DFT results

CaLaRhNi (space group Amm2)
functional: MACE-MPA-0 (machine-learned potential)
ΔEf: -0.44 eV atom⁻¹

ordered In₀.₅Al₀.₅As₀.₇₅P₀.₂₅ (space group Amm2)
functional: r2SCAN
lowest Γ-point phonon frequency excluding acoustic modes (imaginary reported as negative): 51.07 cm-1
isotropic average of the lattice thermal conductivity tensor at 300 K: 22.66 W/m·K
lattice thermal conductivity (κxx + κyy + κzz)/3 at 300 K with one isotope per element: 22.71 W/m·K

Cs₂GeClBr₅ (space group I4mm)
functional: AM05
remark: without LO-TO splitting
top zone-centre optical mode: 279 cm-1

ordered KSbS₀.₅TeSe₀.₅ (space group P1)
functional: r2SCAN
mean atomic volume: 36.8 Å³ per atom

Ca₂ScO₃Cl (space group P4/nmm)
functional: MACE-MPA-0 (machine-learned potential)
remark: without LO-TO splitting
top zone-centre optical mode: 691 cm-1

Ir₂CuAl₄ (space group R-3m), +1.5% shear, axes [1-100] and [11-20]
functional: r2SCAN
remark: without LO-TO splitting
top zone-centre optical mode: 370 cm-1

Hf2VPt (space group P4/mmm)
functional: MACE-MPA-0 (machine-learned potential)
ΔEf: -0.53 eV atom⁻¹

CsKOsO₄ (space group I-4)
functional: MACE-MPA-0 (machine-learned potential)
remark: without LO-TO splitting
top zone-centre optical mode: 859 cm-1